DFT results

1. CdHg₂S₅SeZn₃ [Cm, no. 8], (001)-plane biaxial strain: +3.6%, cell clamped out of plane: PBEsol strain energy 25.51 meV/atom, direction-averaged in-plane stress σip (positive for tension) 4.675 GPa
2. CdSe₃TeZn₃ [Cm, no. 8], +3% strain along the [001] axis, no transverse cell relaxation: r2SCAN strain energy 5.772 meV/atom, uniaxial stress (+ tensile, − compressive) 2.354 GPa
3. Sn3Pt2S8Se2 [P3m1], -1.5% uniaxial strain along [11-20], other dimensions held: r2SCAN+rVV10+SOC strain energy 2.459 meV/atom, uniaxial stress (+ tensile, − compressive) -2.432 GPa
4. Zn2HfO4 [C2/m], +1% biaxial strain in the (010) plane: PBEsol strain energy 1.913 meV/atom, direction-averaged in-plane stress σip (positive for tension) 2.426 GPa
5. B₂NP [Pmc2₁, no. 26], ε_biax = +1.2% in the (001) plane: PET-OMat-S (machine-learned potential) strain energy 4.448 meV/atom, direction-averaged in-plane stress σip (positive for tension) 6.644 GPa
6. MgTe [F-43m, no. 216], +1.6% uniaxial strain parallel to [001]: PBEsol strain energy 0.548 meV/atom, uniaxial stress (+ tensile, − compressive) 0.338 GPa
7. Al₃GaN₄ [R3m, no. 160], ε_biax = -2% in the (0001) plane: CHGNet 0.3.0+D3(BJ) (machine-learned potential) strain energy 10.44 meV/atom, direction-averaged in-plane stress σip (positive for tension) -7.822 GPa
8. AlB₂GaO₇Sr [R3, no. 146], ε_biax = +1.5% in the (0001) plane: MACE-MPA-0 (machine-learned potential) strain energy 3.586 meV/atom, direction-averaged in-plane stress σip (positive for tension) 2.592 GPa
9. O₂Si [P6₃22, no. 182], sheared by +3.38% between the [11-20] and [1-100] axes: Vashishta (force field) strain energy -0.987 meV/atom, σ_shear 0.630 GPa
10. GeSi₇ [Cm, no. 8], ε_biax = -0.8% in the (001) plane: PET-OMAD-S (machine-learned potential) strain energy 1.206 meV/atom, direction-averaged in-plane stress σip (positive for tension) -1.234 GPa
11. InAl3N4 [R3m], +3.6% biaxial strain in the (0001) plane, other dimensions held: CHGNet 0.3.0 (machine-learned potential) strain energy 34.04 meV/atom, direction-averaged in-plane stress σip (positive for tension) 11.40 GPa
12. Al₃BN₄ [P-43m, no. 215], ε_biax = +0.5% in the (110) plane: LDA strain energy 0.757 meV/atom, direction-averaged in-plane stress σip (positive for tension) 2.665 GPa
13. tellurantimony (Sb₂Te₃), -1.6% uniaxial strain parallel to [1-100]: rVV10 strain energy 1.316 meV/atom, uniaxial stress (+ tensile, − compressive) -0.767 GPa
14. InN₄ScY₂ [Cmmm, no. 65], -2% uniaxial strain parallel to [010]: r2SCAN strain energy 4.386 meV/atom, uniaxial stress (+ tensile, − compressive) -5.230 GPa
15. WO3 [Pm-3m], +6.75% shear strain between [001] and [110]: PBEsol strain energy 13.53 meV/atom, σ_shear 4.664 GPa
16. chalcopyrite MgSiN2 [I-42d], +2% biaxial strain in the (001) plane: r2SCAN strain energy 4.320 meV/atom, direction-averaged in-plane stress σip (positive for tension) 3.424 GPa
17. LuP₂Ti₂Zr [I4mm, no. 107], ε_biax = +1.5% in the (001) plane: MACE-MPA-0 (machine-learned potential) strain energy 6.535 meV/atom, direction-averaged in-plane stress σip (positive for tension) 3.917 GPa
18. AlGeMn₂ [I4mm, no. 107], +2% uniaxial strain parallel to [110]: SevenNet-l3i5 (machine-learned potential) strain energy 2.771 meV/atom, uniaxial stress (+ tensile, − compressive) 3.113 GPa
19. GeSiSn₂ [Fmm2, no. 42], ε_biax = -0.5% in the (100) plane: GFN1-xTB (tight binding) (remark: doubtful: it relaxed to a cell whose proportions differ from the given one's by over 8%) strain energy 0.096 meV/atom, direction-averaged in-plane stress σip (positive for tension) -0.163 GPa
20. AgAsLi₂S₄ [I-42m, no. 121], ε_biax = +3% in the (100) plane: PET-OMat-S (machine-learned potential) strain energy 4.619 meV/atom, direction-averaged in-plane stress σip (positive for tension) 1.168 GPa
21. O₆SrW₂ [C2/m, no. 12], ε_biax = -1.5% in the (001) plane: BLYP strain energy 5.357 meV/atom, direction-averaged in-plane stress σip (positive for tension) -3.913 GPa
22. CdIn₂MgPt₂ [P-4m2, no. 115], ε_biax = +1% in the (001) plane: PET-OMAD-S (machine-learned potential) strain energy 1.225 meV/atom, direction-averaged in-plane stress σip (positive for tension) 0.928 GPa
23. In5PSb4 [R3m], +3% biaxial strain in the (0001) plane: r2SCAN strain energy 16.96 meV/atom, direction-averaged in-plane stress σip (positive for tension) 2.603 GPa
24. BaPdZn2 [R-3m], +3.6% biaxial strain in the (0001) plane, other dimensions held: PET-OMAD-S (machine-learned potential) strain energy 29.30 meV/atom, direction-averaged in-plane stress σip (positive for tension) 5.120 GPa
25. Li₃S₄Sb [P-43m, no. 215], ε_biax = +0.5% in the (001) plane: MACE-MPA-0 (machine-learned potential) strain energy 0.147 meV/atom, direction-averaged in-plane stress σip (positive for tension) 0.209 GPa
26. CdSe₄TeZn₄ [R3m, no. 160], ε_biax = +0.8% in the (11-20) plane: SevenNet-l3i5 (machine-learned potential) strain energy 0.896 meV/atom, direction-averaged in-plane stress σip (positive for tension) 0.692 GPa
27. Cd₄HgSSe₄ [R3m, no. 160], ε_biax = -0.8% in the (0001) plane: PBEsol strain energy 0.967 meV/atom, direction-averaged in-plane stress σip (positive for tension) -0.704 GPa
28. CCrFe₂Sn [P4/mmm, no. 123], +3% strain along the [001] axis, no transverse cell relaxation: PET-OMat-S (machine-learned potential) strain energy 8.975 meV/atom, uniaxial stress (+ tensile, − compressive) 7.518 GPa
29. Cs₂I₄Se [I4/mmm, no. 139], ε_biax = -1.5% in the (001) plane: TM strain energy 1.144 meV/atom, direction-averaged in-plane stress σip (positive for tension) -0.238 GPa
30. AlGaP₂ [P-4m2, no. 115], sheared by +6.75% between the [100] and [001] axes: GFN1-xTB (tight binding) strain energy 15.23 meV/atom, σ_shear 3.340 GPa
31. CCsFO₃Sr [P-6m2, no. 187], ε_biax = -0.75% in the (11-20) plane: r2SCAN strain energy 0.578 meV/atom, direction-averaged in-plane stress σip (positive for tension) -0.710 GPa
32. BiFTe [P3m1, no. 156], +1.6% strain along the [11-20] axis, no transverse cell relaxation: HSE06+D3 strain energy 1.287 meV/atom, uniaxial stress (+ tensile, − compressive) 1.339 GPa